formula & space group & method & electronic DOS at the Fermi energy [per eV per atom] \\
\hline
Hf₂Pd₃Cu & P4mm & r²SCAN & 0.30 \\